Computed values

Within scalar-relativistic r²SCAN, the isolated neutral Fe–Sr diatomic system (interaction energy as a fraction of the bare internuclear repulsion, lowest state identified) (remark: not checked against measurements) is found to have a screening function Φ(R = 1.2 Å) of 0.00330, a screening function Φ(R = 1.3 Å) of 0.00220, a screening function Φ(R = 1.4 Å) of 0.00145, a screening function Φ(R = 1.5 Å) of 0.000939, a screening function Φ(R = 1.6 Å) of 0.000577 and a screening function Φ(R = 1.8 Å) of 0.000210.
Within scalar-relativistic r²SCAN, an isolated pair of neutral Mn and Ge atoms (lowest electronic state found, the interaction energy over the bare nuclei's repulsion) (remark: not checked against measurements) is found to have a screening function Φ(R = 1.2 Å) of 0.00404, a screening function Φ(R = 1.3 Å) of 0.00276, a screening function Φ(R = 1.4 Å) of 0.00184, a screening function Φ(R = 1.5 Å) of 0.00117, a screening function Φ(R = 1.6 Å) of 0.000675 and a screening function Φ(R = 1.8 Å) of 5.5e-05.